Q: What does r²SCAN on HSE06 geometries give for the Mg–vacancy complex (Mg_Ga–Va_Ga) in wurtzite GaN (charge -1, spin 3/2, about C1 symmetry, nucleus: Ga with 4 N at 1.93 to 1.95 Å, 3.85 Å from the atom with the most spin)?
A: The ⁶⁹Ga quadrupole coupling constant is 10.4 MHz and the site spin magnetisation (Voronoi-cell integration) is -0.005 electrons.